Simulation summary

hexagonal Ca2SrGe6 (P6/mmm, no. 191) by r2SCAN meta-GGA → free-carrier plasma frequency 5.19 eV, root mean square (RMS) electron velocity on the Fermi surface 7.72 ×10⁵ m/s, resistivity–mean free path product (ρλ) 15.4 ×10⁻¹⁶ Ω m², min. plasma freq. 3.67 eV, ωp,max 5.80 eV, electrical resistivity times electron mean free path (ρ·λ) for transport along the best axis 12.8 ×10⁻¹⁶ Ω m²
TaMnIrAl (F-43m) by HSE06 hybrid DFT → theoretical electronic band gap 0.96 eV
CoSc2SnO6 (R3) by r2SCAN+U → net magnetic moment μ 0.00 μ_B/atom
monoclinic C15H16INO3 (P2_1, no. 4) by r2SCAN+rVV10 → electron effective mass m* 8.50 m₀
tetragonal AlTa2Ti (P4/mmm, no. 123) by r2SCAN meta-GGA → N(EF) including spin-orbit coupling 1.02 per eV per atom, cohesive energy with SOC 6.01 eV per atom
trigonal PuAgCsCl6 (P-31c, no. 163) by r2SCAN+rVV10 → energy above the convex hull 56 meV per atom, atomization energy per atom 3.59 eV per atom, mass density 3.69 g/cm3, heat of formation with spin-orbit effects included -1.881 eV per atom
CuAlSe2 (P42/m) by HSE06 hybrid DFT → theoretical minimum direct band gap 3.92 eV, theoretical fundamental gap including spin–orbit effects 3.38 eV; vs experiment: CuAlSe2 (I-42d): band gap 2.6 eV; CuAlSe2 (chalcopyrite, I-42d): band gap 2.7 eV (298 K)
tetragonal Rh2SrGeAs (I4mm, no. 107) by r2SCAN meta-GGA → atomic volume 19.2 Å^3/atom
C3H16N2O8P2 (C2/c) by r2SCAN+rVV10 → number of electrons in occupied 2p states per C atom 3.0, mean energy of the filled carbon 2p states measured from the valence band edge -4.21 eV, number of electrons in occupied 1s states per H atom 0.5, mean energy of the filled hydrogen 1s states measured from the valence band edge -5.73 eV, number of electrons in occupied 3p states per P atom 1.1, mean energy of the filled phosphorus 3p states measured from the valence band edge -4.96 eV
orthorhombic Al3Zn2Hf (Cmmm, no. 65) by r2SCAN meta-GGA → shear modulus G 68.3 GPa, Young's modulus 168 GPa, Poisson's ratio (μ) 0.23, mass density 6.74 g/cm3, bulk modulus of elasticity 105 GPa, universal elastic anisotropy index 0.27
Sc5RuIn2 (Pbam) by r2SCAN meta-GGA → electric field gradient Vzz at Ru -9.85 ×10²¹ V/m², asymmetry parameter of the electric field gradient at Ru 0.48, absolute value of eQV_zz/h at the ruthenium nucleus 110 MHz, highest NQR transition frequency for Ru 31.6 MHz, electric field gradient Vzz at In 12.1 ×10²¹ V/m², asymmetry parameter of the electric field gradient at In 0.21
rhombohedral InAu2Mg4 (R-3m, no. 166) by r2SCAN meta-GGA → N(EF) including spin-orbit coupling 0.33 per eV per atom